First-principles data

the gas-phase ion-pair formation e⁻ + EtCOOH → C2H5⁺ + HOCO⁻ + e⁻, parent molecule: propionic acid by ωB97M-V//ωB97X-D3(BJ) (remark: not checked against measurements) => 0 K thermochemical threshold energy 10.51 eV